Simulation summary

When N2 Ni1 Th1 in No. 140 (compare: mixture) is calculated with RPBE against the same mixture relaxed again, the energy above the competing-phase mixture (RPBE) is 76 meV/atom.
We ran DFT-r2SCAN on He at an interstitial site in Al1 H12 Pd3 Sr3 in No. 166 and found that its He binding energy (one added atom) is -0.15 eV, its partial atomic volume of a single added He atom is 1.6 Å3 and its ΔM_tot of the cell on adding one He atom is 0.00 μ_B.
We ran DFT-r2SCAN on Ag10 Ge4 Hf1 Ra5 S20 in No. 23 and found that its volume per atom is 25.2 A^3/atom.
When CsIr4Si4 in Cmmm is calculated with DFT-r2SCAN, the volumetric mass density is 6.85 g/cm³, the atomisation energy per atom is 5.62 eV per atom and the DOS at EF is 0.439 per eV per atom.
We ran DFT-r2SCAN on B1 Ca2 H1 N2 in No. 11 and found that its high-frequency dielectric constant ε∞ (r2SCAN) is 4.22.
When Ba3 O32 P8 Pd1 V4 in No. 1 is calculated with DFT-HSE06, the volume per atom is 14.0 A^3/atom.
When GaAl2Se3 in P63/mcm is calculated with r²SCAN+D4, the E_form is -0.77 eV per atom.
We ran DFT-r2SCAN on Pt2 Ra6 Se1 in No. 12 and found that its magnetization M is 0.00 Bohr magnetons per atom.
When O13 Si4 V2 in No. 5 is calculated with r²SCAN+U, the shear modulus is 21 GPa and the Young's modulus E is 55 GPa.
When GdTeBr in Pnma is calculated with r²SCAN+rVV10, the computed electronic band gap is 2.07 eV.
We ran DFT-r2SCAN on the (301) surface of In1 K1 Te2 in No. 140 and found that its γ_surf is 0.27 J/m².
When Ca7Ta16PoO48 in I-42m is calculated with r²SCANh, the E_form is -3.12 eV per atom.
We ran DFT-HSE06 on F1 O4 Sc3 in No. 62 and found that its computed electronic band gap is 6.50 eV.
When B1 Cd1 N1 O1 in No. 167 is calculated with DFT-r2SCAN, the volumetric mass density is 5.91 g/cm³, the energy relative to competing phases is 182 meV/atom and the atomisation energy per atom is 4.88 eV per atom.
We ran r²SCAN+rVV10 on Al3 Li1 Na1 Sb1 Te4 in No. 38 and found that its computed min. direct gap is 1.21 eV.
We ran DFT-HSE06 on Ag1 Al1 As2 Ca3 Se2 in No. 10 and found that its computed electronic band gap is 1.47 eV.
When cubic GeTe is calculated with DFT-HSE06, the computed min. direct gap is 0.42 eV.
We ran DFT-r2SCAN on Ge2 Nd6 Pb1 S14 in No. 143 and found that its K0 is 68 GPa.
We ran DFT-r2SCAN on Ni1 Sn3 Y3 in No. 12 and found that its volumetric mass density is 6.61 g/cm³, its energy relative to competing phases is 15 meV/atom, its atomisation energy per atom is 4.60 eV per atom and its DOS at EF is 0.50 per eV per atom.
We ran r²SCAN+rVV10 on RbPt3In5Ga in P3m1 and found that its E_form is -0.49 eV per atom.
We ran r²SCAN+U+rVV10 on the (011) surface of NaCrF6 in Pnma and found that its γ_surf is 0.27 J/m².
When Cl4 Cs2 Ge1 in No. 62 is calculated with DFT-HSE06, the computed min. direct gap is 4.72 eV and the computed energy gap including spin-orbit interaction is 4.68 eV.
We ran DFT-HSE06 on Cs5LaBi4Te10 in C2/m and found that its computed energy gap including spin-orbit interaction is 0.93 eV.
We ran DFT-r2SCAN on B at an interstitial site in Pd9 Rh3 Y4 in No. 221 and found that its B binding energy (one added atom) is 3.23 eV, its partial atomic volume of a single added B atom is 4.5 Å3 and its ΔM_tot of the cell on adding one B atom is 3.85 μ_B.
When Ge1 Ni2 in No. 12 is calculated with DFT-r2SCAN, the volume per atom is 11.8 A^3/atom.
We ran r²SCAN+U on Ga2 Mo1 O6 in No. 136 and found that its volumetric mass density is 5.93 g/cm³ and its energy relative to competing phases is 63 meV/atom.
We ran DFT-HSE06 on Al7 As16 Bi1 Ga8 in No. 121 and found that its E_form is -0.44 eV per atom.
We ran DFT-r2SCAN on TaMoC in P-3m1 and found that its volume per atom is 13.1 A^3/atom.
When Se1 Te3 W2 in No. 31 is calculated with r²SCAN+rVV10 (remark: another defect is cheaper), the ΔE for the lowest-energy site swap of two unlike atoms is 5.79 eV.
When the (100) surface of Ag1 Cd1 Mg1 Se4 Tl1 in No. 112 is calculated with DFT-r2SCAN, the γ_surf is 0.43 J/m².
When O40 Pb7 Pd1 Ti16 in No. 38 is calculated with r²SCANh, the volume per atom is 13.9 A^3/atom.
When Ca1 Co3 Mg1 Na1 Si3 Zr1 in No. 99 is calculated with r²SCAN+rVV10, the shear modulus is 37 GPa and the Young's modulus E is 88 GPa.